First-principles data

| formula | space group | case | functional | lattice constant a [Å] | lattice parameter b [Å] | lattice parameter c [Å] | mean distance between the dopant and its 3 nearest neighbours [Å] | change in cell volume per atom [%] |
|---|---|---|---|---|---|---|---|---|
| monoclinic NbTi3O8 | No. 8 | P-for-O substitution (P_O) (site 3 of 8), 1 in 24 | r2SCAN meta-GGA | 10.62 | 3.801 | 7.859 | 2.287 | 3.628 |